Calculated properties

Task: estimate the PET-OMat-S (machine-learned potential) result for CoPd2 (space group Pnma).
Answer: softest optical mode frequency at q = 0 (negative if unstable) 69.91 cm⁻¹

Q: What does LDA give for Lu2Ge2O5 (space group P-3m1, no. 164) (with the lattice vectors of Sc2Ge2O5)?
A: The m_h* (harmonic average over directions) is 1.096 m_e.